amorphous InGaZnO_x (In/Ga/Zn molar ratio 2/1/1), O atom (neighbours Ga at 1.83 Å (which has 4 O), Ga at 1.92 Å (4 O), Zn at 2.02 Å (4 O), Zn at 2.03 Å (4 O); 2.63 Å from the defect) at an O vacancy holding two H (charge 0; as two H on metals; the missing O was bonded to 2 Ga and 1 Zn; nearest metals Ga at 1.9 Å, Zn at 1.9 Å, Ga at 2.2 Å, Ga at 2.8 Å and In at 3.6 Å) / LAK ΔSCF on r²SCAN geometries (remark: not checked against measurements; a learned potential made the glass; includes a lasting rearrangement of the glass) / O 1s core-level binding energy shift relative to the O average in the defect-free film: 0.13 eV
a-Si3N4 slab terminated by NH2 (4.3 nm⁻²) and NH (4.3 nm⁻²), reaction CF3COOH → C2O2F3* + H*, at a gas pressure of 10 Pa, in a 1.16 nm² simulation cell / transition-state theory on optB88-vdW//r²SCAN+rVV10 (remark: r2SCAN+rVV10 missed its lab check on sticking probabilities; its edge-sharing tetrahedra may be unusually reactive; no saddle was found; one patch of a glass that a learned potential made; the product can fall back, so it assumes a further step that takes 1 s; the slab has a lower form) / log10 of the net rate per site in s⁻¹ at 150 °C, for this reaction in the absence of competing ones: 3.3 / log10 of the net rate per site in s⁻¹ at 250 °C, for this reaction in the absence of competing ones: 0.1 / log10 of the net rate per site in s⁻¹ at 350 °C, for this reaction in the absence of competing ones: -2.1 / log10 of the net rate per site in s⁻¹ at 450 °C, for this reaction in the absence of competing ones: -3.7
the aqueous cleavage of the Si-N bond of Si(NH2)2F-NH2 (a cluster model of silicon nitride) by acid hydrolysis with H3O⁺, 3 further explicit waters, etchant at 1 mol/L, associative path / PBE0-D3(BJ)/SMD//B3LYP-D4 (remark: this method missed its lab check) / ΔG of the fifth intermediate (adduct) vs. separated reactants at 25 °C: -49.7 kJ/mol / TS5 Gibbs energy minus the sum of the isolated reactant Gibbs energies (3 H transfers, T = 25 °C): -45.8 kJ/mol / ΔG(isolated reactants → adduct IM6) at 25 °C: -122.0 kJ/mol / Gibbs free energy of TS6 (Si-N bond cleavage) relative to the separated reactants at 25 °C: -83.0 kJ/mol / ΔGPC relative to isolated reactants (T = 25 °C): -125.4 kJ/mol
rhombohedral BaTiO3 (space group R3m), interstitial Cr / HSE06 hybrid DFT (remark: this charge state isn't settled) / nearest-neighbour Cr–O distance, charge state +6: 1.59 Å / nearest-neighbour Cr–O distance, charge state +5: 1.58 Å / nearest-neighbour Cr–O distance, charge state +3: 1.86 Å / nearest-neighbour Cr–O distance, charge state +2: 1.95 Å
C2H4 adsorbed on bare InP(110), coverage 0.68 per nm², intact / HSE06-D3//r²SCAN+rVV10 (remark: the same calculation in r2SCAN+rVV10 missed its lab check) / Ead (negative values indicate attraction to the surface): -0.67 eV
cubic GaP, Au_Ga, spin state with total moment 1 μB for defect charge -1 and 0 μB for defect charge -2 / HSE06 hybrid DFT / E(-/2-) - E_VBM: 1.02 eV / E_CBM - E(-/2-): 1.24 eV
a-Ta2O5 with an OH site density of 4.7 sites/nm², reaction Hf(OiPr)4 → Hf(OiPr)3* + OiPr* (Hf(OiPr)4 = tetraisopropoxohafnium), 1.27 nm² surface unit cell / optB88-vdW//r²SCAN+rVV10 (remark: r2SCAN+rVV10 missed its lab check on barriers; crowded by its periodic images; one patch of a glass that a learned potential made; the saddle may be that of another motion; the slab has a lower form) / apparent activation energy relative to the separated reactants: -2.13 eV
α-cristobalite SiO2(101) surface with a single-silanol density of 4.9 nm⁻², reaction O-Zr(NMe2)3* + H2O → O-Zr(NMe2)2(OH)* + HNMe2 (co-reactant's ligand exchange; following O-H* + Zr(NMe2)4 → O-Zr(NMe2)3* + HNMe2; the grafted Zr is bonded to one O and one OH of the surface), surface cell area 1.63 nm² / r²SCAN+rVV10 (remark: not checked against measurements; other bonds change too; the starting surface has a lower form) / reaction energy ΔE, separated reactants → separated products: -1.51 eV / E(adsorbed products) − E(separated reactants), before desorption: -1.43 eV
Al bearing 3 CH3CH(CH2)CH3 ligands, adsorbed on the mixed Al–Ni-terminated (110) facet of NiAl / rev-vdW-DF2 (remark: some starts fell apart, so it may be short-lived) / shortest Al-Ni distance (adsorbate Al, surface Ni): 2.64 Å / shortest bond from adsorbate Al to surface Al: 2.73 Å / shortest C-Al distance (adsorbate C, surface Al): 2.22 Å / r_max(Al–C), adsorbate-internal bonds: 2.29 Å / longest intra-adsorbate C-C bond length: 1.55 Å
C2H6(ads) on clean Ru(0001), associative (non-dissociative) adsorption at 0.99 nm⁻² / vdW-DF2 (remark: the same calculation in r2SCAN+rVV10 missed its lab check) / Ead (negative values indicate attraction to the surface): -0.22 eV
vacant O site near the interface of (001)-oriented monoclinic HfO2 on amorphous SiO2, 1.5 Å into monoclinic HfO2 from interface 1, site bonded to 3 Hf / TASK (remark: one site in one model; the same calculation in HSE06 missed its lab check) / ε(+2/+1) − E_VBM (monoclinic HfO2): 3.09 eV / ε(+1/0) − E_VBM (monoclinic HfO2): 3.77 eV / ε(0/-1) − E_VBM (monoclinic HfO2): 5.03 eV
an adlayer of Me-amd on Ru/Si-terminated CsCl-type RuSi(110), 1.7 nm² cell, Me-amd: N,N'-dimethylacetamidinate / rev-vdW-DF2 (remark: not checked against measurements) / mean energy of formation per adspecies at a surface density of 0.6 nm⁻², relative to CH4(g), NH3(g) and H2(g): 3.06 eV / mean energy of formation per adspecies at a surface density of 1.2 nm⁻², relative to CH4(g), NH3(g) and H2(g): 3.09 eV / mean energy of formation per adspecies at a surface density of 1.8 nm⁻², relative to CH4(g), NH3(g) and H2(g): 3.12 eV / mean energy of formation per adspecies at a surface density of 2.4 nm⁻², relative to CH4(g), NH3(g) and H2(g): 3.18 eV / mean energy of formation per adspecies at a surface density of 2.9 nm⁻², relative to CH4(g), NH3(g) and H2(g): 3.24 eV / mean energy of formation per adspecies at a surface density of 3.5 nm⁻², relative to CH4(g), NH3(g) and H2(g): 3.37 eV
a-Hf2Si2O5N2, reaction Hf-N + NH3 → Hf-NH2 + H-N of one molecule with one Hf-N bond, for a representative 2 Å Hf–N bond, attacked Hf coordinated by 5 O and 1 N, leaving N by 2 Si and 1 Hf at 100° and 139° to the bond / transition-state theory on r²SCAN+rVV10 (remark: not checked against measurements; a learned potential made the glass; other bonds change too; the search is unsure in glasses with a metal; includes the molecule's move from another atom, where it may react more easily; the attacked bond doesn't fully break; a higher saddle may lie on the way; no tunnelling or back reaction) / base-10 logarithm of the unimolecular rate constant in s⁻¹ for reaction of the pre-reactive complex at 400 °C: 3.2 / base-10 logarithm of the unimolecular rate constant in s⁻¹ for reaction of the pre-reactive complex at 900 °C: 7.4
unimolecular gas-phase decomposition of Ta(SiCl3)Cl4 to TaCl4 + SiCl3 / PBE0-D3(BJ)//ωB97X-D3(BJ) (remark: not checked against measurements) / bond dissociation energy at 0 K: 1.94 eV
O-site vacancy in 1:1 In:Ga amorphous oxide (cation atomic ratio) / DD-PBE0 + transition-state theory with r²SCAN prefactors (remark: a learned potential made the glass; not checked against measurements) / standard deviation across samples of the Arrhenius activation energy of defect diffusion, charge state +2, 100 to 400 °C: 0.27 eV
InGaZnO4 in a low-density amorphous state at 5.53 g/cm³, Ga atom (bonded to 4 O; to 5 O without the defect; 2.45 Å from the defect) at an O vacancy holding one H (charge -1; as H on metal; the missing O was bonded to 1 In, 2 Ga and 1 Zn; nearest metals Ga at 1.8 Å, In at 2.5 Å, Ga at 2.5 Å, Zn at 2.7 Å and Zn at 2.9 Å) / r2SCAN meta-GGA (remark: such values missed their lab check; a learned potential made the glass; it may ionize in a larger cell; metals trap two of the electrons, and in HSE06 such forms are almost never as stable as charge +1; includes a lasting rearrangement of the glass) / ⁷¹Ga QCC (C_Q): 20.0 MHz / asymmetry parameter η of the electric field gradient tensor: 0.61
layered hexagonal (held flat) AlN with Mg on 8.33% of the cation sites and Ta on 4.17% of the cation sites, stress-free, one quasi-random Al42Mg4Ta2N48 cell / DFT-LDA (remark: not checked against measurements) / ΔE vs. wurtzite (B4): 127.6 meV per formula unit
amorphous In-Zn oxide (In:Zn = 1:1), Zn atom (bonded to 4 O at 1.91 to 2.06 Å), defect-free, quenched sample 4 / LAK on r²SCAN geometries (remark: such values missed their lab check; a learned potential made the glass) / C_Q(⁶⁷Zn): 22.8 MHz
adsorbed CH3C(CH3)NCCHN on Al/Co-terminated CoAl(110) / rev-vdW-DF2 (remark: this method missed its lab check) / ΔE_form with CH4, NH3 and H2 gases as the energy reference: 4.56 eV
EtI adsorbed on Co(0001), with a full layer of H in fcc hollows, coverage 1.19 per nm², intact / r²SCAN+rVV10 / minimum nonbonded I(ads)···Co(surf) distance: 3.99 Å / largest change in I-C bond length on adsorption: 0.003 Å / largest change in C-H bond length on adsorption: 0.003 Å / largest adsorption-induced change in C-C bond length: -0.001 Å
wurtzite Al0.75Sc0.25N:O with 6.25% anion-site substitution and 2.08% of cation sites vacant for charge compensation, (0001) film, biaxial strain ε = -3%, one quasi-random cation arrangement in an Al35Sc12N45O3 cell / r²SCAN+rVV10 (remark: this method missed its lab check) / square of the thickness-mode electromechanical coupling factor kt: 5.5 %
aqueous silicon oxynitride etch step in which water breaks the Si-N bond of the model cluster Si(OSiH3)3-NHSiH3 with the help of H3PO4, plus 3 explicit H2O, etchant conc. 1 M, proceeding associatively / PBE0-D3(BJ)/SMD//B3LYP-D4 (remark: this method missed its lab check) / ΔGPC relative to isolated reactants (T = 25 °C): -26.2 kJ/mol
TiO2 bulk phase (space group P42/mnm), etch reaction TiO2(s) + 4 Hhfac(g) → Ti(hfac)4(g) + 2 H2O(g) / HSE06-D3(BJ)//r²SCAN+rVV10 (remark: only r2SCAN+rVV10 has a lab check's verdict) / ΔE_overall per atom removed: 0.62 eV
gas-phase dissociative ionization e⁻ + HfCl2(OMe) → HfCl2 + OCH3⁺ (rearranged) + 2 e⁻ / PBE0-D3(BJ)//ωB97X-D3(BJ) (remark: not checked against measurements) / reaction threshold energy from thermochemistry at 0 K: 12.55 eV
Zn–Sn pair (neutral atoms, isolated), energy: CM frame, scattering: classical, potential: repulsive part, state: lowest found / scalar-relativistic LDA (remark: not checked against measurements) / MTCS at 100 eV: 4.40 Å² / MTCS at 300 eV: 2.84 Å² / MTCS at 1000 eV: 1.55 Å² / MTCS at 3000 eV: 0.821 Å²
bare silicon (001) surface with a 2×1 reconstruction, band of the wag of SiH2 bonded to C and Ge (mixed with the rock of CH3 bonded to Si; one mode per cell) at the reacting site after the step SiH3CH3(g) → SiH2CH3* + H* (at the two atoms of one dimer (bare Si and bare Ge)), 2.4 nm² supercell / DFT (PBEsol) (remark: not checked against measurements; the product may have lower forms) / surface-normal component of the infrared intensity per cell: 9.9 km/mol
V_O defect in the interface region of a-Al2O3 on a-InGaZnO4, 2.4 Å into the amorphous InGaZnO4 from interface 1, total charge +2, reaction: H in the O vacancy + H on a nearby anion → the vacancy + H2 / r²SCAN + transition-state theory with a kT/h prefactor (remark: one path at one site in one model; the reactants have a lower arrangement; not checked against measurements) / order of magnitude, log10(k/s⁻¹), of the forward rate with zero-point vibrational energy correction at 125 °C: 2.8 / order of magnitude, log10(k/s⁻¹), of the forward rate with zero-point vibrational energy correction at 400 °C: 7.2
In DB (neighbors: 2 P, 1 O) near the HfO2/InP(001) interface (In-terminated InP), 0.9 Å into the InP from interface 2, the lower cation-terminated (001) face of InP against HfO2, total charge 0, reaction: In• + H2 → In-H + H / r2SCAN meta-GGA (remark: one path at one site in one model; the released atom ends up bonded, not free; not checked against measurements) / EIS relative to neutral DB + H2(g): -0.09 eV / ETS relative to neutral DB + H2(g): 1.67 eV / final-state energy relative to the isolated neutral dangling bond and gas-phase H2: 1.16 eV / E(separated products) − E(separated reactants): 2.09 eV
Hf0.5Zr0.5O2:Dy (6.25 cat%) in the monoclinic P21/c phase with compensating V_O on 1.56% of sites, zero stress, one Hf15Zr15Dy2O63 special quasirandom structure (SQS) / r²SCAN+rVV10 (remark: not checked against measurements) / energy referenced to the polar Pca21 structure: -27.6 meV per formula unit
hydrogen-passivated Si0.5Ge0.5(100)-2×1 surface (one H on each dimer atom), Cl atom (bonded to Al; one of 3 alike) of intact adsorbed AlCl3, areal coverage of 0.82 per square nanometer / HSE06 ΔSCF on r²SCAN+rVV10 geometries (remark: not checked against measurements; one random arrangement of the alloy) / Cl 2p3/2 core-electron binding energy shift (ΔCEBE) relative to Cl bound to Al in an isolated AlCl3 molecule: -2.62 eV
amorphous Al2O3 with a surface OH concentration of 7.2 × 10¹⁴ cm⁻², etch step *Al + *OH + HF(g) + HF(g) → *Al-F + HF(g) + H2O(g) (HF turning OH into H2O, with a second HF as the proton's relay), surface unit cell of 1.11 nm² / r²SCAN+rVV10 (remark: not checked against measurements; one patch of a glass that a learned potential made; other bonds change too; the surface is metastable, as it has a lower form) / reaction barrier with respect to the adsorbed reactant: 0.41 eV
amorphous Ga2O3, Ga atom (with a share of the trapped electrons; neighbours O at 1.88, 1.98 and 2.04 Å; nearest metal Ga at 2.63 Å; 1.52 Å from the defect) at an O vacancy (charge 0; the missing O was bonded to 3 Ga; nearest metals Ga at 1.5 Å, Ga at 1.6 Å, Ga at 2.5 Å, Ga at 3.3 Å and Ga at 3.3 Å) / HSE06 ΔSCF on r²SCAN geometries (remark: not checked against measurements; a learned potential made the glass) / Ga 2p core-level binding energy shift relative to the Ga average in the defect-free film: -0.44 eV